Simulation summary

With LDA, we obtain for V₃Cu [Cmmm] (under 20 GPa pressure) a lowest ω_opt(Γ) (< 0 if imaginary) of 108.5 cm^-1.